compound & space group & system & functional & remark & result \\
\hline
amorphous InGaZnO_x (In/Ga/Zn molar ratio 1/2/1) & - & O atom (bonded to 3 In; 3.15 Å from the defect) at an O vacancy (charge +2; the missing O was bonded to 2 In, 1 Ga and 1 Zn; nearest metals In at 2.3 Å, In at 2.5 Å, Ga at 2.5 Å, Zn at 2.5 Å and In at 3.3 Å) & r²SCAN & not checked against measurements; a learned potential made the glass; without the cell's charged background, about 0.2 eV higher per unit of positive charge; with the core hole its sign may differ & initial-state O 1s binding-energy shift (relative to its element's mean in the defect-free film) -0.04 eV; initial-state O 1s binding-energy shift (relative to the same atom without the defect) 0.54 eV \\
4H-SiC & P63mc & Sc on Si's site next to interstitial F, 4H polytype, charge -2, Cs symmetry, local vibrational mode: the 3rd highest of 4, mostly of atoms other than the defect's F, in a phonon gap & HSE06 at r2SCAN's lattice & its lab check passed, but had no case like this & harmonic wavenumber 672 cm-1 \\
C-doped Pca2₁ HfO2 with C substituting on 3.12% of the anion sublattice and compensating O vacancies on 3.12% of O sites & - & no applied stress or strain, modeled with a Hf32C2O60 cell & r²SCAN & - & mean static permittivity (at fixed strain) 23.2; static permittivity along the long axis a (at fixed strain) 20.1; static permittivity along b (at fixed strain) 25.1; static permittivity along the polar axis c (at fixed strain) 24.5 \\
iPrOH adsorbed on bare Si0.5Ge0.5(100), with buckled dimers (p(2×2)) & - & coverage 0.82 per nm², intact & r2SCAN+rVV10 & one random arrangement of the alloy & deformation energy of the surface 0.21 eV; deformation energy of the adsorbate 0.14 eV; interaction energy of the deformed adsorbate and surface -1.72 eV; nonlocal dispersion term of the adsorption energy -0.31 eV \\
an O vacancy near the interface of orthorhombic HfO2(100) on amorphous SiO2 & - & 1.8 Å into the orthorhombic HfO2 from interface 1, total charge 0, reaction: the O vacancy + H2 → 2 H on its cations & HSE & one path at one site in one model; an end point may not be fully relaxed; the path dips below its end; not checked against measurements & energy of the final state relative to the neutral site alone and H2 in the gas -1.01 eV \\
CHOH adsorbed on Mo(110) precovered with 1.1 PhMe per nm² & - & surface cell area 1.75 nm² & rev-vdW-DF2 & - & net Bader charge on the adsorbate -0.83 e; work function change on adsorption 0.00 eV; highest harmonic wavenumber of the adsorbate 3575 cm-1 \\
interstitial H in amorphous Sn-Zn-O with an Sn/Zn atomic ratio of 2/1 & - & in charge state -1, bonded as H–O(Zn)2(Sn) with O–Zn 2.05, 2.10 Å and O–Sn 2.14 Å, next O 2.07 Å from H & r²SCAN & a learned potential made the glass; this method's wavenumbers just missed their lab check & harmonic O-H stretch wavenumber 3636 cm-1; O-H bond length 0.970 Å; Bader charge of H 0.59 e \\
clean MgO(100) surface & - & surface Mg atom (bonded to 5 O; 2.2 Å below the adsorbate-free surface's top heavy atom) beside reacted NF3 (split into FN (on Mg and O) and 2 × F (on Mg)), surface concentration Γ = 0.71 nm⁻² & r2SCAN+rVV10 & other products may be lower & shortest bond length Mg-O 2.00 Å; longest bond length Mg-O 2.07 Å \\
step MoCl4* + H* → MoCl3* + HCl* on tetragonal MoSi2(110) terminated by Mo/Si & - & - & r2SCAN+rVV10//rev-vdW-DF2 & the same calculation in rev-vdW-DF2 missed its lab check; the path's real top is probably higher; only an estimate, as no saddle converged & activation barrier from the separately adsorbed reactants 1.81 eV \\
HfO2/SiO2 (both amorphous) between (001)-oriented TiN electrodes with O added at an areal density of 1.7 nm⁻² & - & O atom (bonded to 2 Hf at 2.05 to 2.14 Å and 1 Ti at 2.06 Å; 2.8 Å from the defect's centre; 2.1 Å into the amorphous HfO2 from the electrode's outer plane) at an N vacancy (in the electrode's outer plane against the amorphous HfO2) in a stack & r²SCAN & one small model of the interface; the stack has a lower, rebuilt form & Bader charge of O (ground state) -1.34 e; gain of electrons on the atom with a core hole (in the bands within about 1 eV of the Fermi level) -0.01 \\
Si dangling bond with threefold C back-bonding near the nitrided SiO2/4H-SiC interfaces on the polar c-plane faces & - & 0.7 Å into the 4H-SiC from interface 1, the Si face, (0001), of 4H-SiC against nitrided SiO2, total charge 0, reaction: Si-H → H in one of that atom's back bonds & RPBE & one path at one site in one model; the same calculation in HSE06 missed its lab check & forward barrier 3.21 eV; reverse barrier 0.10 eV; reaction energy (final less initial state) 3.10 eV \\
unsaturated Ga bond with As_2O back-bonds near the interface of Al2O3 on cation-terminated In0.5Ga0.5As(001) & - & 0.5 Å into the In0.5Ga0.5As from interface 1, the upper cation-terminated (001) face of In0.5Ga0.5As against Al2O3, total charge 0, reaction: among the atoms of Ga-H + HCl, a step that breaks Cl-H and forms In-Cl, Al-O and H-H & r2SCAN+rVV10 & one path at one site in one model; a more direct path may be much lower; the H2 is bound to the site; not checked against measurements & energy of the transition state relative to the neutral passivated site alone and HCl in the gas -0.34 eV \\
Hf0.5Zr0.5O2, tetragonal, S.G. P42/nmc, cation sites 3.12% Ge and 3.12% Ce & - & fully relaxed Hf15Zr15GeCeO64 supercell, one special quasi-random structure & HSE06 on r2SCAN+rVV10 geometries & not checked against measurements & calculated band gap (counting any defect levels) 4.21 eV \\
monoclinic hafnia & - & (Cu_i–Al_Hf) defect complex, charge +3, spin 1/2, about C1 symmetry, nucleus: O with 3 Hf at 2.14 to 2.20 Å, with the most spin & PBEsol on HSE06 geometries & - & isotropic ¹⁷O hyperfine coupling a -24.5 MHz; axial ¹⁷O hyperfine coupling b (A∥ = a + 2b) -82.8 MHz; quadrupole coupling eQVzz/h of ¹⁷O -7.60 MHz; net spin on the atom (in its Voronoi cell) 0.531 electrons \\
adsorbed Al(CH3)3 on the Al-terminated γ-phase TiAl(110) slab with a preadsorbed I coverage of 6.6 nm⁻² & - & surface cell area 1.37 nm² & r2SCAN+rVV10//rev-vdW-DF2 & may include a further rebuilding of the surface; the slab's lower magnetic state isn't used; a rough estimate, and no saddle & energy to press the molecule through the layer, relative to the gas 1.61 eV \\
In-Zn-O in the amorphous phase (In:Zn at. ratio 2:1) & - & Zn atom (bonded to 5 O; 3.07 Å from the defect) at interstitial H (charge +1; as a hydroxyl; nearest metals Zn at 2.4 Å, In at 2.5 Å, Zn at 2.5 Å, In at 2.9 Å and Zn at 3.1 Å) & HSE06 on r2SCAN geometries & such values missed their lab check; a learned potential made the glass; the sign means little, as η is near 1 & quadrupole coupling C_Q of ⁶⁷Zn -17.7 MHz \\
Ti2AlN & P63/mmc & C migration by the interstitial mechanism, at rest C takes a site of N and pushes that atom out & r2SCAN+rVV10 on rescaled r2SCAN geometries & not checked against measurements; the lowest interstitial has a host atom off its site, which may take a high barrier to reach; in the undisturbed crystal it would dissolve less, bind to vacancies more strongly and perhaps move faster; reaching this path from the most stable site may cost more & migration barrier for diffusion in three dimensions (without zero-point energy) 4.73 eV; migration barrier for diffusion in three dimensions (with zero-point energy from r2SCAN) 4.70 eV \\
copper & Fm-3m & W_Cu–W_Cu defect pair, supercell of 108 sites, pair distance 4.42 Å, ideal sites 4.37 Å apart, 2 shared host neighbours & r²SCAN & - & change in the relaxation volume on pairing 0.0 Å³; largest displacement of a host atom 0.05 Å; Bader charge of W 0.56 e; shortest W-Cu distance 2.56 Å; displacement of W off the lattice site 0.02 Å \\
one W interstitial in FSG (SiOF) with 7% F & - & q = +3, E_F = E_g/2 above the VBM, average of the lowest-energy sites of all cells & HSE06 on r2SCAN geometries & not checked against measurements; the glass is a bond-switching model & solution energy (against a free W atom) 1.50 eV \\
hafnium disilicide & Cmcm & C49-type, c < a < b, shear on the (010) plane in the [001] direction, all other stresses relaxed & GGA-PBEsol & not checked against measurements & engineering shear strain at the peak stress 19.2 % \\
clean InP(110) surface & - & C atom (bonded to 3 H and Si; one of 3 alike) of intact adsorbed SiMe3Cl, surface concentration Γ = 0.68 nm⁻² & PBEsol ΔSCF on r2SCAN+rVV10 geometries & not checked against measurements & core-level C 1s binding-energy shift (relative to C bonded to 3 H and Si in gaseous SiMe3Cl) -0.32 eV \\
HfO2 (polar orthorhombic, No. 29) doped with Y on 3.12% of cation sites and F on 1.56% of anion sites & - & fully relaxed Hf31YO63F supercell, one special quasi-random structure & HSE & not checked against measurements & calculated band gap (counting any defect levels) 6.11 eV \\
hexagonal ZnO (P63mc) with Ge substituting for 2.78% of the Zn atoms (1.2×10²¹ cm⁻³) & - & ordered doping, neutral 3m-symmetry centers, lattice parameters constrained to undoped r2SCAN values, excluding spin-orbit coupling & TASK on r2SCAN geometries & not checked against measurements; another form is close in energy, and other methods may prefer it & dopant scattering potential for electrons (rms matrix element times cell volume, between states 0.60 Å⁻¹ apart and 1.05 eV from the band edge) 130 eV Å³ \\
α-cristobalite SiO2(101) with 4.9 single silanols per nm² & - & band of the O-H stretch of hydrogen-bonded OH bonded to Si (the higher in wavenumber of 2 such; one mode per cell) at the reacting site after the step Sn-O-H* + HfCl4 → Sn-O-HfCl3* + HCl (earlier: SnCl4 binds at O-H and loses Cl as HCl, then H2O replaces the grafted group's Cl with OH, releasing HCl (three times)), 1.6 nm² cell & rev-vdW-DF2 & the product may have lower forms & mean length of the stretching bonds 0.980 Å \\